Calculated properties

1. Si–O bond cleavage in the silicon oxynitride cluster model Si(OH)<sub>3</sub>-OSi(NH<sub>2</sub>)<sub>3</sub> by HF together with H<sub>3</sub>O⁺ in aqueous solution, 3 more waters included explicitly, 1 mol dm⁻³ etchant with its components already associated, proceeds associatively: ωB97M-V/SMD//B3LYP-D4 (remark: this method missed its lab check) ΔE‡_elec(gas) contribution to ΔG‡ (25 °C) -79.0 kJ mol⁻¹, ΔΔG‡_solv (continuum model, 25 °C) 100.5 kJ mol⁻¹, ZPE part of the Gibbs barrier (25 °C) 7.2 kJ mol⁻¹, thermal contribution to the activation enthalpy (excluding zero-point energy) at 25 °C 0.2 kJ mol⁻¹, −TΔ‡S (25 °C) 0.9 kJ mol⁻¹
2. gaseous AsMe2(OiPr)⁺, doublet, cation of: isopropoxydimethylarsine: ωB97X-D3(BJ) charge on the As atom from Hirshfeld population analysis (HPA) 0.57 e, least positive Hirshfeld charge on one methyl ligand 0.15 e, most positive Hirshfeld partial charge among the CH3 ligands 0.16 e, Hirshfeld (stockholder) charge of the isopropoxy moiety 0.11 e, Hirshfeld spin density on As 0.58, lowest methyl ligand spin population (Hirshfeld) 0.10
3. Mg solute at the Σ19 (116)/[1-10] symmetrical tilt grain boundary of bcc Mo, solute swapped for a Mo atom 1.1 Å from the plane of the boundary, one per 0.61 nm² of boundary area: r2SCAN (remark: this method missed its lab check) segregation energy from substitutional solution in bulk molybdenum (negative when the solute is bound) -0.15 eV
4. hexagonal GaN, antisite N on the Ga sublattice, charge -2, spin 1, about C1 symmetry, nucleus: Ga with 4 N at 1.91 to 1.95 Å, 4.51 Å from the atom with the most spin: HSE06 (remark: the state is in doubt; the ground state is unsure; the isotropic part lacks core polarization) Fermi contact term for ⁶⁹Ga 7.39 MHz, Ga-69 dipolar hyperfine constant A<sub>dip</sub> (A∥ = A<sub>iso</sub> + 2A_dip) 0.72 MHz
5. hafnon (HfSiO<sub>4</sub>), H in an interstitial position neighboring antisite Si on the Hf sublattice, charge +2, spin 1/2, about C1 symmetry, nucleus: O with 1 Si at 1.67 Å and 1 Hf at 2.15 Å, with the most spin: r²SCAN on HSE06 geometries (remark: in a test radical the isotropic part was over 25% off the all-electron value) isotropic hyperfine interaction with the oxygen-17 nucleus -81.0 MHz, electron–nuclear dipolar coupling constant T for ¹⁷O (A∥ = A<sub>iso</sub> + 2T) -99.9 MHz
6. CH<sub>3</sub> adsorbed on Ru(0001) precovered with 1,5-cyclooctadiene at 1.3 molecules per nm², 1.59 nm² cell, cod: 1,5-cyclooctadiene: rev-vdW-DF2 (remark: this method missed its lab check on clean surfaces) ΔE<sub>ads</sub> (negative for stable adsorption) -2.23 eV
7. fourth transition state in the aqueous cleavage of the Si-N bond of Si(NH2)2(OH)-N(SiH3)2 (a cluster model of silicon nitride) by two HF, 3 further explicit waters, etchant at 1 mol/L, its parts already together, associative path; at this point: 2 H transfers: B3LYP-D4/C-PCM r(Si–N_leaving) 1.968 Å, magnitude of the imaginary wavenumber 894 1/cm
8. clean m-ZrO<sub>2</sub>(-111), intact adsorbed BuSH, θ = 0.75 nm⁻²: r²SCAN on r²SCAN+rVV10 geometries (remark: at best metastable, as a reacted form is lower) vacuum-level shift upon adsorption (vs. the adsorbate-free surface) -0.30 eV
9. precursor complex in the gas-phase ligand metathesis of Ti(C<sub>2</sub>H<sub>5</sub>)F<sub>3</sub> with Zn(C<sub>2</sub>H<sub>5</sub>)<sub>2</sub> giving Ti(C<sub>2</sub>H<sub>5</sub>)<sub>2</sub>F<sub>2</sub> and Zn(C<sub>2</sub>H<sub>5</sub>)F, singlet spin state: ωB97X-D3(BJ) length of the Ti–F bond that is cleaved in the reaction 1.77 Å, Mayer bond order for the titanium–fluorine bond that undergoes cleavage in the reaction 0.89, length of the Zn–C bond that is cleaved in the reaction 1.97 Å, Mayer bond order for the zinc–carbon bond that undergoes cleavage in the reaction 0.92, titanium–carbon distance for the bond that the reaction forms 3.12 Å, Mayer bond order (MBO) of the Ti–C bond created during the reaction 0.07
10. CoCl<sub>2</sub> (10-14) surface, ligand transfer Cl* + Al(CH3)3 → CH3* + AlCl(CH3)2, which hands CH3 to a top Co atom (originally bonded to 5 Cl), 1.49 nm² surface cell: RPBE//r²SCAN+rVV10 (remark: not checked against measurements) pre-reaction adsorption energy, negative for a bound state 0.18 eV, overall reaction energy, separated reactants to separated products 0.47 eV
11. isolated neutral Ta–Pb atom pair, collision: head-on, energy: CM frame, electronic state: lowest found: scalar-relativistic PBE0 (remark: not checked against measurements) turning-point distance for a collision energy of 300 eV 1.029 Å, turning-point distance for a collision energy of 1000 eV 0.782 Å, turning-point distance for a collision energy of 3000 eV 0.590 Å
12. amorphous phase of Sc<sub>2</sub>O<sub>3</sub>, reaction Sc-O + HF → Sc-F + H-O of one molecule with one Sc-O bond, at one 2.45 Å bond picked as typical, with the attacked Sc bonded to 7 O, and the leaving O to 5 Sc at angles of 89°, 89°, 92° and 155° to the bond: r²SCAN+rVV10 (remark: this method missed its lab check on reaction energies; a learned potential made the glass; other bonds change too; the search is unsure in glasses with a metal; the molecule falls apart with no barrier; the attacked bond doesn't fully break) Δ<sub>r</sub>G at 25 °C and gas partial pressures of 1 bar each 0.45 eV, Δ<sub>r</sub>G at 400 °C and gas partial pressures of 1 bar each 1.03 eV, Δ<sub>r</sub>G at 900 °C and gas partial pressures of 1 bar each 1.79 eV
13. zinc-blende GaAs (F-43m), interstitial N, net spin 0 μB at charge +1 and 1 μB at charge 0, in a metastable form at charge +1: HISS (remark: such values missed their lab check) emission linewidth at 0 K for electron capture by the +1 charge state 0.15 eV
14. cubic GaSb (F-43m, No. 216), Zn substituting for Ga at the Ga core of a 90° Shockley partial, Burgers vector 1/6⟨112⟩, line along ⟨110⟩, glide plane (111), core structure: glide set, with the double-period reconstruction, one defect per 17.3 Å of line: r2SCAN (remark: this method missed its lab check in Si; only the best place tried, as it's hardly bound or is repelled; includes the potential of a charged line, which depends on the cell) defect–dislocation binding energy for q = -1, positive for attraction -0.05 eV
15. cubic SiC (F-43m, No. 216), under (001)[110] shear, all other stress components relaxed: r2SCAN min. phonon freq. (24.5% shear strain, small-supercell q-points, excl. Γ acoustic modes, imaginary if < 0) 7.25 THz
16. interstitial O in amorphous In-Ga oxide (In:Ga = 1:1), at a site where it rests at charge 0 as a peroxide ion, with O bonded to In at 2.26 Å, In at 2.31 Å, In at 2.41 Å, and O bonded to In at 2.16 Å, In at 2.30 Å: HSE06 (remark: a learned potential made the glass; not checked against measurements, and a related check on crystals missed; one site in one model) ε(0/2-) − E<sub>v</sub> 1.46 eV
17. cubic ZnS, antisite S on the Zn sublattice, in the q = 0 charge state: r2SCAN Q_S (Bader, single atom at r = 0.0 Å from the defect centre) 0.10 e, mean Bader charge on 2 S atoms at 2.2 Å from the defect centre -0.64 e, Q_S (Bader, single atom at r = 2.6 Å from the defect centre) -0.80 e, Q_S (Bader, single atom at r = 3.2 Å from the defect centre) -0.92 e, mean Bader charge on 3 Zn atoms at 3.3 Å from the defect centre 0.95 e, mean Bader charge on 3 S atoms at 3.8 Å from the defect centre -0.94 e
18. a-SiO<sub>2</sub> surface, F surface density 4.1 nm⁻², etch step (*O)3SiF + Cl(g) → (*O)2SiClF + *O• (Cl• breaking the Si-O back bond, from the Si side), initial bond lengths at one Si site: Si–F 1.56 Å, Si–O 1.61, 1.62, 1.63 Å, cell area 1.45 nm²: transition-state theory on HSE06-D3(BJ)//r²SCAN+rVV10 (remark: this method missed its lab check on barriers; one patch of a glass that a learned potential made; one site of one small amorphous model; semilocal DFT tends to lower or remove radicals' barriers; the surface is metastable, as it has a lower form) log10 of the unimolecular rate constant in s⁻¹ at 25 °C, adsorbed state to transition state -8.1, log10 of the unimolecular rate constant in s⁻¹ at 250 °C, adsorbed state to transition state 0.6, log10 of the unimolecular rate constant in s⁻¹ at 600 °C, adsorbed state to transition state 5.3
19. fluorinated monoclinic HfO2(001), with 7.6 bridging F per nm², C atom (bonded to 3 H and Si; one of 3 alike) of intact adsorbed SiMe3(NMe2), coverage 0.95 per nm²: HSE06 ΔSCF on r²SCAN+rVV10 geometries (remark: not checked against measurements; one of several forms of this termination; the surface is metastable, as it has a lower form) C 1s CLS (reference: C bonded to 3 H and 1 Si in gaseous TMSDMA) -0.01 eV
20. zinc-blende GaP (F-43m), Cd on Ga's site next to O on P's site, in its lowest form at each charge: HSE06 (remark: not checked against measurements) relaxation volume in charge state 0 -8.0 Å³, formation energy sensitivity to equibiaxial tensile strain in the (001) plane for the defect with charge 0, ∂E<sub>form</sub>/∂ε 50 meV/%, strain derivative of the defect formation energy for uniaxial stress along [110] (tensile strain positive), charge state 0, minimum over defect orientations 14 meV/%, strain derivative of the defect formation energy for uniaxial stress along [110] (tensile strain positive), charge state 0, maximum over defect orientations 35 meV/%
21. (0001)-oriented β-Si<sub>3</sub>N<sub>4</sub> with 6.0 NH<sub>2</sub> and 6.0 NH surface species per nm², band of the rock of CH2 bonded to C and Ru (mixed with the rock of CH3 bonded to C; twist of CH2 bonded to C and Ru; one mode per cell) at the reacting site after the step Ru(dmbd)(CO)3 → Ru(dmbd)(CO)2* + CO (dmbd = 2,3-dimethylbutadiene), cell area 1.5 nm²: PBEsol (remark: such values missed their lab check in r2SCAN+rVV10; the product may have lower forms) harmonic wavenumber 1159 1/cm
22. polar orthorhombic (Pca21) Hf0.5Zr0.5O2 with Er on 6.25% of the cation sites and compensating vacancies on 1.56% of the O sites, (001) film at 0% biaxial strain, one quasi-random Hf15Zr15Er2O63 cell, lowest unconstrained path found for polarization reversal in 32 formula units: HSE06 on r²SCAN+rVV10 geometries (remark: 4f levels left out) computed electronic band gap (at the transition state) 5.22 eV
23. Si3H8 adsorbed on Si-terminated IrSi(011) (axes b < a < c) precovered with 8.9 Cl per nm², 1.57 nm² cell: rev-vdW-DF2 longest Si-H bond length in the adsorbate 1.50 Å, Si-Si bond length of the adsorbed species 2.35 Å
24. tungstenite (WS<sub>2</sub>) (P6<sub>3</sub>/mmc, No. 194), C-for-S substitution neighboring a C-for-S substitution, 2H polytype at the experimental lattice, D3h defect in the -2 charge state: PBEsol length of the defect's C-C bond 1.708 Å
25. non-crystalline Ga-Zn oxide of metal composition Ga:Zn = 1:5, Zn atom (bonded to 4 O; 2.81 Å from the defect) at an O vacancy with one H 2.1 Å away (charge -1; as H on metal; the missing O was bonded to 1 Ga and 2 Zn; the metals nearest to the vacant site are Ga at 1.4 Å, Zn at 1.7 Å, Zn at 1.7 Å, Zn at 2.9 Å and Ga at 3.2 Å): r2SCAN (remark: such values missed their lab check; a learned potential made the glass; metals trap two of the electrons, and in HSE06 such forms are almost never as stable as charge +1) QCC C_Q for Zn-67 26.9 MHz, quadrupolar asymmetry 0.48
26. amorphous In-Ga-Zn oxide (In:Ga:Zn = 3:1:1), O atom (neighbours Zn at 1.91 Å (which has 4 O), Zn at 1.97 Å (3 O), In at 2.04 Å (4 O); 2.39 Å from the defect) at an O vacancy (charge 0; the missing O was bonded to 2 In and 2 Zn; nearest metals Zn at 1.6 Å, Zn at 1.8 Å, In at 1.8 Å, In at 2.5 Å and Zn at 3.7 Å), 1 eV broadening, energy scale calibrated to ZnO's measured peak: r²SCAN with a full core hole (remark: not checked against measurements; a learned potential made the glass) O K-edge XANES peak height (absolute cross section, peak 1 of 2) 0.56 Mb, O K-edge XANES peak height (absolute cross section, 2nd of 2 peaks) 0.90 Mb
27. Hf on In's site near the interface of amorphous HfO2 on amorphous In3GaZn2O8, 4.6 Å into the amorphous In3GaZn2O8 from interface 1, at a site bonded to 6 O: HSE06 (remark: one site in one model; shallow levels aren't counted) stable charge state q for any E<sub>F</sub> in the a-In<sub>3</sub>GaZn<sub>2</sub>O<sub>8</sub> gap 1 e
28. third transition state in the aqueous cleavage of the Si-O bond of Si(OH)3-OB(OH)2 (a cluster model of borosilicate glass) by two HF, 3 further explicit waters, etchant at 1 mol/L, its parts already together, associative path; at this point: Si-O breaks: ωB97M-V/SMD//B3LYP-D4 Wiberg bond index (WBI) for the Si-O bond to the departing group 0.21, central Si atomic charge (IAO) 1.96 e, IAO charge on the leaving O -0.71 e
29. the aqueous cleavage of the Ge-O bond of Ge(OGeH3)2(OH)-OGeH3 (a cluster model of GeO2) by H2O2 (keeping its O-O bond), 3 further explicit waters, etchant at 1 mol/L, associative path: ωB97M-V/SMD//B3LYP-D4 (remark: this method missed its lab check) electronic energy of the entrance-channel complex relative to the separated-reactant asymptote -52.5 kJ mol⁻¹, relative electronic energy of TS1 (Ge–O formation and 2 H transfers, separated reactants taken as zero) -0.5 kJ mol⁻¹, ΔE<sub>elec</sub> of the first intermediate (adduct) vs. separated reactants -3.6 kJ mol⁻¹, electronic energy of TS2 (H transfer) relative to the separated reactants 0.2 kJ mol⁻¹, electronic energy of the second reaction intermediate (adduct) measured from the reactants at infinite separation -26.7 kJ mol⁻¹, electronic energy of TS3 (Ge-O bond cleavage) relative to the separated reactants -16.6 kJ mol⁻¹
30. SiMe3(NMe2) adsorbed on fluorinated bixbyite Y2O3(111), with 9.3 F per nm², adsorbed as the whole molecule, 0.52 per square nanometre: rev-vdW-DF2//r²SCAN+rVV10 (remark: not checked against measurements; one of several forms of this termination) binding energy to the surface (negative if bound) -0.81 eV
31. antimony-doped rutile GeO<sub>2</sub> (P42/mnm), 6.25% Ge-site substitution, 2.2×10²¹ cm⁻³, periodically repeated neutral dopants, lattice constants fixed at the undoped r2SCAN values, no SOC: HSE06 on r²SCAN geometries (remark: not checked against measurements) Fermi level relative to the conduction band minimum 1.555 eV
32. reaction H<sub>2</sub>O<sub>2</sub>* → OOH* + H* on Rh(111) precovered with 1.3 hfac per nm², 1.57 nm² cell, hfac: hexafluoroacetylacetonate: optB88-vdW//rev-vdW-DF2 (remark: the same calculation in rev-vdW-DF2 missed its lab check on clean surfaces' barriers; an adsorbed state may be short-lived; only an estimate, as no saddle converged; a reactant or product has no intact minimum) forward barrier E<sub>a</sub>,fwd, referenced to the adsorbed reactant 0.98 eV